{"formula": "Sc3NiPd2Al3", "sg": "P-62m, #189", "xc": "r²SCAN", "intraband plasma frequency [eV]": 4.35, "√⟨v_F²⟩ [×10⁵ m/s]": 4.18, "ρλ [×10⁻¹⁶ Ω m²]": 11.9, "minimum plasma energy ħω_p [eV]": 3.63, "maximum plasma frequency [eV]": 5.52, "resistivity scaling figure of merit ρλ for the best axis [×10⁻¹⁶ Ω m²]": 7.64}
{"formula": "Dy2Pt7In16", "sg": "Cmmm, #65", "xc": "r²SCAN", "intraband plasma frequency [eV]": 3.99, "√⟨v_F²⟩ [×10⁵ m/s]": 5.84, "ρλ [×10⁻¹⁶ Ω m²]": 19.8, "minimum plasma energy ħω_p [eV]": 2.66, "maximum plasma frequency [eV]": 5.58, "resistivity scaling figure of merit ρλ for the best axis [×10⁻¹⁶ Ω m²]": 11.0}
{"formula": "Nb5GaB2", "sg": "I4/mcm", "xc": "r²SCAN", "intraband plasma frequency [eV]": 2.65, "√⟨v_F²⟩ [×10⁵ m/s]": 2.85, "ρλ [×10⁻¹⁶ Ω m²]": 21.4, "minimum plasma energy ħω_p [eV]": 2.26, "maximum plasma frequency [eV]": 2.82, "resistivity scaling figure of merit ρλ for the best axis [×10⁻¹⁶ Ω m²]": 19.4}
{"formula": "Na3CuSb3", "sg": "C2/m, #12", "xc": "r2SCAN+rVV10", "intraband plasma frequency [eV]": 2.66, "√⟨v_F²⟩ [×10⁵ m/s]": 5.52, "ρλ [×10⁻¹⁶ Ω m²]": 39.0, "minimum plasma energy ħω_p [eV]": 1.89, "maximum plasma frequency [eV]": 3.51, "resistivity scaling figure of merit ρλ for the best axis [×10⁻¹⁶ Ω m²]": 23.0}
{"formula": "MgCuSn", "sg": "P-62m, #189", "xc": "r²SCAN", "intraband plasma frequency [eV]": 6.15, "√⟨v_F²⟩ [×10⁵ m/s]": 9.88, "ρλ [×10⁻¹⁶ Ω m²]": 13.6, "minimum plasma energy ħω_p [eV]": 4.87, "maximum plasma frequency [eV]": 8.13, "resistivity scaling figure of merit ρλ for the best axis [×10⁻¹⁶ Ω m²]": 8.61}
{"formula": "Bi5Ga2O12", "sg": "C2/m, #12", "xc": "r²SCAN", "intraband plasma frequency [eV]": 0.93, "√⟨v_F²⟩ [×10⁵ m/s]": 1.13, "ρλ [×10⁻¹⁶ Ω m²]": 72.8, "minimum plasma energy ħω_p [eV]": 0.57, "maximum plasma frequency [eV]": 1.32, "resistivity scaling figure of merit ρλ for the best axis [×10⁻¹⁶ Ω m²]": 40.8}
{"formula": "BaAgZnSb2", "sg": "I-4m2", "xc": "r2SCAN+rVV10", "intraband plasma frequency [eV]": 3.69, "√⟨v_F²⟩ [×10⁵ m/s]": 6.37, "ρλ [×10⁻¹⁶ Ω m²]": 24.7, "minimum plasma energy ħω_p [eV]": 3.11, "maximum plasma frequency [eV]": 4.64, "resistivity scaling figure of merit ρλ for the best axis [×10⁻¹⁶ Ω m²]": 17.7}
{"formula": "Sr5Ca2", "sg": "C2/m", "xc": "r²SCAN", "intraband plasma frequency [eV]": 3.04, "√⟨v_F²⟩ [×10⁵ m/s]": 4.68, "ρλ [×10⁻¹⁶ Ω m²]": 27.2, "minimum plasma energy ħω_p [eV]": 2.86, "maximum plasma frequency [eV]": 3.17, "resistivity scaling figure of merit ρλ for the best axis [×10⁻¹⁶ Ω m²]": 25.6}
{"formula": "Ca4PdPt", "sg": "C2/c, #15", "xc": "r²SCAN", "intraband plasma frequency [eV]": 2.00, "√⟨v_F²⟩ [×10⁵ m/s]": 2.99, "ρλ [×10⁻¹⁶ Ω m²]": 41.6, "minimum plasma energy ħω_p [eV]": 1.82, "maximum plasma frequency [eV]": 2.28, "resistivity scaling figure of merit ρλ for the best axis [×10⁻¹⁶ Ω m²]": 33.3}
{"formula": "PtZnAl4", "sg": "I41/amd", "xc": "r²SCAN", "intraband plasma frequency [eV]": 6.75, "√⟨v_F²⟩ [×10⁵ m/s]": 9.96, "ρλ [×10⁻¹⁶ Ω m²]": 11.5, "minimum plasma energy ħω_p [eV]": 6.66, "maximum plasma frequency [eV]": 6.93, "resistivity scaling figure of merit ρλ for the best axis [×10⁻¹⁶ Ω m²]": 11.0}
{"formula": "SrPt2Zn2", "sg": "I4/mmm, #139", "xc": "r²SCAN", "intraband plasma frequency [eV]": 4.93, "√⟨v_F²⟩ [×10⁵ m/s]": 7.44, "ρλ [×10⁻¹⁶ Ω m²]": 15.9, "minimum plasma energy ħω_p [eV]": 4.88, "maximum plasma frequency [eV]": 5.03, "resistivity scaling figure of merit ρλ for the best axis [×10⁻¹⁶ Ω m²]": 15.1}
{"formula": "NiIrB", "sg": "Fdd2, #43", "xc": "r²SCAN", "intraband plasma frequency [eV]": 2.85, "√⟨v_F²⟩ [×10⁵ m/s]": 2.53, "ρλ [×10⁻¹⁶ Ω m²]": 17.3, "minimum plasma energy ħω_p [eV]": 2.56, "maximum plasma frequency [eV]": 3.03, "resistivity scaling figure of merit ρλ for the best axis [×10⁻¹⁶ Ω m²]": 15.2}
{"formula": "WRhPd", "sg": "Cmcm, #63", "xc": "r²SCAN", "intraband plasma frequency [eV]": 5.24, "√⟨v_F²⟩ [×10⁵ m/s]": 5.09, "ρλ [×10⁻¹⁶ Ω m²]": 9.92, "minimum plasma energy ħω_p [eV]": 3.78, "maximum plasma frequency [eV]": 7.27, "resistivity scaling figure of merit ρλ for the best axis [×10⁻¹⁶ Ω m²]": 5.18}
{"formula": "Y2CuZn3", "sg": "Pmm2, #25", "xc": "r²SCAN", "intraband plasma frequency [eV]": 4.87, "√⟨v_F²⟩ [×10⁵ m/s]": 5.01, "ρλ [×10⁻¹⁶ Ω m²]": 11.4, "minimum plasma energy ħω_p [eV]": 4.48, "maximum plasma frequency [eV]": 5.58, "resistivity scaling figure of merit ρλ for the best axis [×10⁻¹⁶ Ω m²]": 8.43}
{"formula": "FeAl", "sg": "Imma, #74", "xc": "r²SCAN", "intraband plasma frequency [eV]": 2.60, "√⟨v_F²⟩ [×10⁵ m/s]": 2.84, "ρλ [×10⁻¹⁶ Ω m²]": 21.9, "minimum plasma energy ħω_p [eV]": 2.56, "maximum plasma frequency [eV]": 2.65, "resistivity scaling figure of merit ρλ for the best axis [×10⁻¹⁶ Ω m²]": 21.6}
{"formula": "YCo4Si2", "sg": "P4_2/mnm, #136", "xc": "r²SCAN", "intraband plasma frequency [eV]": 3.13, "√⟨v_F²⟩ [×10⁵ m/s]": 2.73, "ρλ [×10⁻¹⁶ Ω m²]": 16.0, "minimum plasma energy ħω_p [eV]": 2.91, "maximum plasma frequency [eV]": 3.52, "resistivity scaling figure of merit ρλ for the best axis [×10⁻¹⁶ Ω m²]": 13.3}
{"formula": "Y4Ni2SnGe4", "sg": "C2/m, #12", "xc": "r²SCAN", "intraband plasma frequency [eV]": 2.30, "√⟨v_F²⟩ [×10⁵ m/s]": 3.10, "ρλ [×10⁻¹⁶ Ω m²]": 31.4, "minimum plasma energy ħω_p [eV]": 1.93, "maximum plasma frequency [eV]": 2.61, "resistivity scaling figure of merit ρλ for the best axis [×10⁻¹⁶ Ω m²]": 25.0}
{"formula": "Sc5MgIn2", "sg": "Amm2, #38", "xc": "r²SCAN", "intraband plasma frequency [eV]": 2.11, "√⟨v_F²⟩ [×10⁵ m/s]": 2.35, "ρλ [×10⁻¹⁶ Ω m²]": 29.2, "minimum plasma energy ħω_p [eV]": 1.75, "maximum plasma frequency [eV]": 2.30, "resistivity scaling figure of merit ρλ for the best axis [×10⁻¹⁶ Ω m²]": 25.7}
{"formula": "LuRu2Si2", "sg": "I4/mmm, #139", "xc": "r²SCAN", "intraband plasma frequency [eV]": 4.72, "√⟨v_F²⟩ [×10⁵ m/s]": 5.74, "ρλ [×10⁻¹⁶ Ω m²]": 13.1, "minimum plasma energy ħω_p [eV]": 4.35, "maximum plasma frequency [eV]": 5.40, "resistivity scaling figure of merit ρλ for the best axis [×10⁻¹⁶ Ω m²]": 10.0}
{"formula": "CuNi3Sn2S8", "sg": "Imm2, #44", "xc": "r²SCAN", "intraband plasma frequency [eV]": 1.35, "√⟨v_F²⟩ [×10⁵ m/s]": 1.69, "ρλ [×10⁻¹⁶ Ω m²]": 49.3, "minimum plasma energy ħω_p [eV]": 1.08, "maximum plasma frequency [eV]": 1.72, "resistivity scaling figure of merit ρλ for the best axis [×10⁻¹⁶ Ω m²]": 32.4}
{"formula": "ScHf3Ru4", "sg": "Pmmm, #47", "xc": "r²SCAN", "intraband plasma frequency [eV]": 4.95, "√⟨v_F²⟩ [×10⁵ m/s]": 8.44, "ρλ [×10⁻¹⁶ Ω m²]": 17.5, "minimum plasma energy ħω_p [eV]": 4.59, "maximum plasma frequency [eV]": 5.19, "resistivity scaling figure of merit ρλ for the best axis [×10⁻¹⁶ Ω m²]": 15.3}
{"formula": "MnGaGe", "sg": "I4/mmm", "xc": "r²SCAN", "intraband plasma frequency [eV]": 5.02, "√⟨v_F²⟩ [×10⁵ m/s]": 5.26, "ρλ [×10⁻¹⁶ Ω m²]": 12.0, "minimum plasma energy ħω_p [eV]": 4.70, "maximum plasma frequency [eV]": 5.17, "resistivity scaling figure of merit ρλ for the best axis [×10⁻¹⁶ Ω m²]": 11.3}
{"formula": "La3Co4Sn13", "sg": "Pm-3n, #223", "xc": "r²SCAN", "intraband plasma frequency [eV]": 1.84, "√⟨v_F²⟩ [×10⁵ m/s]": 2.78, "ρλ [×10⁻¹⁶ Ω m²]": 44.7}
{"formula": "CoNi3Al4", "sg": "P4/mmm, #123", "xc": "r²SCAN", "intraband plasma frequency [eV]": 5.53, "√⟨v_F²⟩ [×10⁵ m/s]": 6.00, "ρλ [×10⁻¹⁶ Ω m²]": 10.1, "minimum plasma energy ħω_p [eV]": 3.64, "maximum plasma frequency [eV]": 6.26, "resistivity scaling figure of merit ρλ for the best axis [×10⁻¹⁶ Ω m²]": 7.92}